Computed values

Calculations on SeH⁻ formation from gaseous SeH(SiH$_{3}$) by electron-induced dipolar dissociation with loss of SiH$_{3}$⁺ with B2GP-PLYP-D3(BJ)//ωB97X-D3(BJ) (remark: not checked against measurements) yield a thermochemical threshold energy at 0 K of 9.14 eV.

With CCSD(T)//ωB97X-D3(BJ), we obtain for the gas-phase ion-pair formation e⁻ + CH2tBu → CH3C(CH)(CH3)2⁺ (rearranged) + H⁻ + e⁻ (parent molecule: neopentyl radical) (remark: not checked against measurements) a thermochemical threshold energy at 0 K of 9.26 eV.

Calculations on Zr(OH)(g) + e⁻ → Zr(g) + OH⁻(g) with r2SCAN-D4//ωB97X-D3(BJ) (remark: not checked against measurements; an atom's spin-orbit lowering may be too small) yield a thermochemical threshold energy at 0 K of 3.57 eV.

Calculations on dissociative electron capture by gaseous BiCl$_{2}$ to give BiCl + Cl⁻ with CCSD(T)//ωB97X-D3(BJ) (remark: not checked against measurements) yield a thermochemical threshold energy at 0 K of -0.87 eV.

Calculations on the gas-phase dissociative ionization e⁻ + EtCOMe → CH3CHC(O)CH3 + H⁺ + 2 e⁻ (parent molecule: 2-butanone) with r2SCAN-D4//ωB97X-D3(BJ) yield a thermochemical threshold energy at 0 K of 17.18 eV.

With r2SCAN-D4//ωB97X-D3(BJ), we obtain for the gas-phase dissociative ionization e⁻ + Hacac → CH3C(O)CHC(CH2)OH⁺ (rearranged) + H + 2 e⁻ (parent molecule: acetylacetone (enol)) a thermochemical threshold energy at 0 K of 12.23 eV.

Calculations on the gas-phase dissociative ionization e⁻ + B(OMe)3 → B(OMe)2⁺ + OCH3 + 2 e⁻ with CCSD(T)//ωB97X-D3(BJ) (remark: not checked against measurements) yield a thermochemical threshold energy at 0 K of 11.86 eV.

With PBE0-D3(BJ)//ωB97X-D3(BJ), we obtain for the gas-phase dissociative ionization e⁻ + MoCl(CO)3 → MoCl(CO)2 + CO⁺ + 2 e⁻ (remark: not checked against measurements; a ground state's spin is unsure) a thermochemical threshold energy at 0 K of 15.97 eV.

With PBE0-D3(BJ)//ωB97X-D3(BJ), we obtain for the gas-phase electron-impact dissociative ionization e + AsClBr2 → AsBr2⁺ + Cl + 2e (remark: not checked against measurements) a thermochemical threshold energy at 0 K of 11.51 eV.

With r2SCAN-D4//ωB97X-D3(BJ), we obtain for the gas-phase dissociative ionization e⁻ + BMe(NH3) → BMe + NH3⁺ + 2 e⁻ (remark: not checked against measurements) a thermochemical threshold energy at 0 K of 10.42 eV.

Calculations on the gas-phase ion-pair formation e⁻ + Mo(NtBu)Cl → MoCl⁻ + NtBu⁺ (rearranged) + e⁻ with B2GP-PLYP-D3(BJ)//ωB97X-D3(BJ) (remark: not checked against measurements; a ground state's spin is unsure) yield a thermochemical threshold energy at 0 K of 9.87 eV.

With r2SCAN-D4//ωB97X-D3(BJ), we obtain for the gas-phase dissociative electron attachment e⁻ + Ru(allyl)(CO)2 → Ru(CO)2 + allyl⁻ (remark: not checked against measurements) a thermochemical threshold energy at 0 K of 2.69 eV.